| Crystal | Symmetry | Case | Functional | Remark | Result |
|---|---|---|---|---|---|
| Ru3V2 | No. 139 | Ti atom occupying a vanadium lattice site, 1/10 substitution | r²SCAN+rVV10 | - | electronic DOS in a window of about ±0.4 eV centered on the Fermi energy 0.770 states/eV per atom |
| 4H-NbSe2 | P-6m2 | Cd substituting for Nb (site 3 of 3), 1 in 12 | r2SCAN meta-GGA | - | electronic DOS in a window of about ±0.4 eV centered on the Fermi energy 0.659 states/eV per atom |
| GaCoRuZr | No. 216 | neutral Ga-site vacancy, supercell size: 32 atoms | r²SCAN+SOC | - | electronic DOS in a window of about ±0.4 eV centered on the Fermi energy 0.462 states/eV per atom |
| Ni2PtMo | No. 62 | - | HSE12s | - | electronic DOS in a window of about ±0.4 eV centered on the Fermi energy 0.524 states/eV per atom |
| Au2Cu4Sn3Bi3 | P3m1 | Ag substituting for Au (next to 6 Bi and 2 Cu), 1 in 6 | r²SCAN+SOC | - | electronic DOS in a window of about ±0.4 eV centered on the Fermi energy 0.389 states/eV per atom |
| ZnRu2La5 | No. 69 | neutral Ru-site vacancy, supercell size: 32 atoms | HSE06 hybrid DFT | - | electronic DOS in a window of about ±0.4 eV centered on the Fermi energy 0.851 states/eV per atom |
| CaRh3O4 | Pm-3n | F substituting for O, 1 in 16 | rMS-RPBEl | - | electronic DOS in a window of about ±0.4 eV centered on the Fermi energy 0.755 states/eV per atom |
| Al7CuY2 | No. 99 | neutral Al-site vacancy (site 2 of 5), supercell size: 30 atoms | HSE06 hybrid DFT | - | electronic DOS in a window of about ±0.4 eV centered on the Fermi energy 0.242 states/eV per atom |
| Pd3Nb13 | No. 38 | Mo atom occupying a Nb lattice site (site 5 of 7), 1/26 substitution | WC | - | electronic DOS in a window of about ±0.4 eV centered on the Fermi energy 0.908 states/eV per atom |
| C40 TiSi2 | - | Ta atom occupying a Ti lattice site, 11.1% Ta doping | HSE06 hybrid DFT | - | electronic DOS in a window of about ±0.4 eV centered on the Fermi energy 0.292 states/eV per atom |
| BiCu3O4 | No. 223 | neutral interstitial H, supercell size: 32 atoms | HISS | - | electronic DOS in a window of about ±0.4 eV centered on the Fermi energy 0.269 states/eV per atom |
| Pt3Mg4 | No. 166 | - | MS0 | - | electronic DOS in a window of about ±0.4 eV centered on the Fermi energy 0.318 states/eV per atom |
| GaIn2Ti9N3 | No. 164 | - | TASK | - | electronic DOS in a window of about ±0.4 eV centered on the Fermi energy 1.020 states/eV per atom |
| ZnPd4Ca2Ge3 | No. 115 | Ag atom occupying a Pd lattice site (site 1 of 3), 1/16 substitution | GGA-PBEsol | - | electronic DOS in a window of about ±0.4 eV centered on the Fermi energy 0.508 states/eV per atom |
| D022 Al3Nb | - | neutral Al on the Nb site, supercell size: 36 atoms | r2SCAN meta-GGA | - | electronic DOS in a window of about ±0.4 eV centered on the Fermi energy 0.240 states/eV per atom |
| Bi2GaY6 | No. 189 | neutral Ga self-interstitial, supercell size: 27 atoms | HSE06 hybrid DFT | - | electronic DOS in a window of about ±0.4 eV centered on the Fermi energy 0.791 states/eV per atom |
| cubic ScN | - | - | WC | - | electronic DOS in a window of about ±0.4 eV centered on the Fermi energy 0.039 states/eV per atom |
| MnInScSe3 | No. 63 | - | r2SCAN meta-GGA | not the ground state | electronic DOS in a window of about ±0.4 eV centered on the Fermi energy 0.053 states/eV per atom; spin polarisation near the Fermi level -53.73 %; maximum spin magnetic moment on a single atom 4.281 μB |
| Al3Zn3Hf2 | No. 47 | - | HSE06 hybrid DFT | - | electronic DOS in a window of about ±0.4 eV centered on the Fermi energy 0.235 states/eV per atom |
| SnNi2Ti2 | No. 136 | - | HSE12s | - | electronic DOS in a window of about ±0.4 eV centered on the Fermi energy 0.381 states/eV per atom |
| IrLi2Cl6 | No. 148 | - | r²SCAN+rVV10 | - | electronic DOS in a window of about ±0.4 eV centered on the Fermi energy 0.481 states/eV per atom; spin polarisation near the Fermi level -48.81 %; maximum spin magnetic moment on a single atom 0.557 μB |
| CuInSn2 | P4/mmm | neutral Sn-on-Cu antisite, 32-atom cell | HSEsol | - | electronic DOS in a window of about ±0.4 eV centered on the Fermi energy 0.392 states/eV per atom |
| In3Ag2RhLa3 | No. 157 | Zn atom occupying an In lattice site, 1/9 substitution | BEEF-vdW | - | electronic DOS in a window of about ±0.4 eV centered on the Fermi energy 0.945 states/eV per atom |
| PdLa2As2 | No. 194 | - | GGA-PBEsol | - | electronic DOS in a window of about ±0.4 eV centered on the Fermi energy 0.266 states/eV per atom |